Computed values

Al4As2NP [Pmm2], oxygen substituting for nitrogen (O_N), 1 in 4 | DFT (r2SCAN) | electronic density of states near the Fermi level (within about 0.4 eV): 0.081 states/eV per atom
Mn2Pt9Sn [P4/mmm], neutral Pt vacancy (site 2 of 4), 24-atom cell | DFT (r2SCAN) | electronic density of states near the Fermi level (within about 0.4 eV): 0.645 states/eV per atom | spin polarisation in the vicinity of the Fermi level: 17.35 % | total spin magnetic moment of the cell: 17.48 Bohr magnetons | highest spin magnetic moment among all atomic sites: 4.207 Bohr magnetons
Mo2S8VW [P3m1], neutral antisite tungsten on the molybdenum sublattice (W_Mo) (site 1 of 2), 36-atom cell | DFT-LDA | electronic density of states near the Fermi level (within about 0.4 eV): 0.217 states/eV per atom | spin polarisation in the vicinity of the Fermi level: -3.66 % | total spin magnetic moment of the cell: 1.119 Bohr magnetons | highest spin magnetic moment among all atomic sites: 0.335 Bohr magnetons
C38-type AlGeMn | vdW-DF-cx | electronic density of states near the Fermi level (within about 0.4 eV): 0.520 states/eV per atom | spin polarisation in the vicinity of the Fermi level: -16.13 % | highest spin magnetic moment among all atomic sites: 2.097 Bohr magnetons [experimental value: ordered moment = 1.7 μB (Cu2Sb type, for Mn, M(I) site)]